Calculated properties

1. CrTi₂ZrN₄ [R3m]: DFT (r2SCAN) N(E) within ~0.2 eV of E_F 0.302 states/eV per atom, electron spin polarization in an energy window around E_F -17.45 %, maximum site-projected spin moment 2.491 μ_B